{"formula": "Li2NaTaS4", "sg": "#111", "case": "under biaxial strain of +1.5% in the (001) plane", "xc": "MACE-MPA-0 (machine-learned potential)", "energy difference ΔE with respect to the unstrained lattice [meV atom⁻¹]": 1.585, "mean biaxial stress (tension positive) [GPa]": 0.513}
{"formula": "TiVTa2C4", "sg": "#10", "xc": "HSEsol", "volume per atom [Å³/atom]": 10}
{"formula": "SbAsN6", "sg": "#146", "case": "+1.5% strain applied along the [11-20] axis", "xc": "EV93", "calculated energy band gap [eV]": 0.9}
{"formula": "MoRh", "sg": "#10", "xc": "DFT-HSE06", "formation energy [eV per atom]": -0.2}
{"formula": "Cd2Al2S2Se3", "sg": "#164", "case": "in the unit cell of Mg2Al2S2Se3", "xc": "HSEsol", "calculated minimum direct band gap [eV]": 1.714}
{"formula": "HfTaSi2O7", "sg": "C2", "xc": "DFT-HSE06", "volume per atom [Å³/atom]": 12}
{"formula": "Mg3La3Cu2AuZn3", "sg": "#44", "xc": "r2SCAN+SOC", "average DOS within approximately ±0.4 eV of the Fermi level [states/eV per atom]": 0.521}
{"formula": "ordered K1.5Na0.5S2O5", "sg": "#6", "xc": "DFT-PBEsol", "calculated energy band gap [eV]": 3.3}